Mg3ZnBi2Sb2N8 (P1) | MACE-MPA-0+D3(BJ) (machine-learned potential) (remark: doubtful: it relaxed to a cell whose proportions differ from the given one's by over 8%) | volume 14.9 Å³/atom
BaSrBi4O8 (Cm) | MACE-MPA-0+D3(BJ) (machine-learned potential) | bulk modulus 23 GPa
Ga3AlPAs3 (Pmm2), Hg substituting for Al, 1 in 4 | DFT-HSE06 | calculated widest gap near the Fermi level 1.466 eV | calculated gap between filled and empty levels 0.000 eV
Ca2H3Br (P-3m1), neutral Br vacancy, 54-atom cell, from the pure elements | MACE-MPA-0 (machine-learned potential) | defect formation energy 3.68 eV
tetragonal HfCuSn (No. 129), substitutional Zr impurity at the Hf site, 1/8 substitution | vdW-DF3-opt2 | density of states within about 0.4 eV of the Fermi level 0.427 states/eV per atom
orthorhombic RhCu₅ (No. 65) | DFT-r2SCAN | lattice constant a 3.693 Å | lattice constant b 10.68 Å | lattice constant c 3.623 Å
orthorhombic V₂Cr₂GaSe₈ (110) surface (No. 44), film thickness 15.1 Å | PBEsol+DMFT | calculated band gap 0.00 eV
rhombohedral Cd₄Zn₃S₅Te₂ (No. 160), neutral Te antisite on the Zn site (site 2 of 3), supercell size: 42 atoms | DFT-PBEsol | calculated gap between filled and empty levels 0.000 eV
hexagonal BaNiO₃ (No. 186), substitutional P impurity at the Ni site, 16.7% P-doped | DFT-r2SCAN (remark: doubtful: the cell may not be fully relaxed) | calculated widest gap near the Fermi level 1.422 eV
orthorhombic ordered Mg₀.₅Hg₀.₅S (010) surface (No. 33), film thickness 12.2 Å | HSE12s | calculated band gap 2.83 eV
InVO₄-I, substitutional Hf impurity at the vanadium site (site 1 of 2), 1/4 substitution | r2SCAN+rVV10 | substitution energy -0.01 eV
AgSn (I4/m), (100) surface, 5.3 Å film | DFT (LDA) | work function 4.66 eV